Computed values

According to HSE06+TS, Sn2O3 (space group R-3, #148) (scheme: MBD-FI, parts: layers) has an exfoliation energy in HSE06+TS of 17.0 meV/Å².

According to r2SCAN, K2Pt3O8 (space group C2/m, #12) has a shear modulus of 30 GPa and a Young's modulus of 79 GPa.